Simulation summary

| Formula | Case | Method | Isotropic ¹⁷O hyperfine coupling a [MHz] | Axial ¹⁷O hyperfine coupling b (A∥ = a + 2b) [MHz] | Quadrupole coupling eQVzz/h of ¹⁷O [MHz] | Field-gradient asymmetry η | Net spin on the atom (in its Voronoi cell) [electrons] | Net s spin on the atom (in its PAW sphere) [electrons] |
|---|---|---|---|---|---|---|---|---|
| monoclinic zirconia | Hf_Zr–Y_Zr complex, charge +1, spin 1, about C1 symmetry, nucleus: O with 3 Zr at 2.07 to 2.17 Å, 2.67 Å from the atom with the most spin | hybrid DFT (HSE06) | -4.82 | -5.08 | 0.84 | 0.88 | 0.058 | 0.002 |